Computed values

compound & case & method & remark & substitution energy (Br taken from gaseous HBr minus ½ H2, Ti returned to solid Ti) [eV] & segregation energy (from the like site 4.5 Å deep, negative if this site is favored) [eV] \\
\hline
Br-substituted Ti(0001) (one host atom replaced in the top layer) & Br relaxes off the site & BEEF-vdW on rescaled rev-vdW-DF2 geometries & the same calculation in rev-vdW-DF2 missed its lab check on pure metals; magnetic, but relaxed without spin; metastable, as the impurity lies lower away from the site & -2.01 & -3.10 \\